crystal; theory; remark; 0 K bond dissociation energy [eV]
the gas-phase dissociation InCl3(CO) → InCl3 + CO; ωB97M-V//ωB97X-D3(BJ); not checked against measurements; 0.34
reaction OsF(g) → Os(g) + F(g); B2GP-PLYP-D3(BJ)//ωB97X-D3(BJ); "not checked against measurements; includes a large, rough spin-orbit shift"; 4.32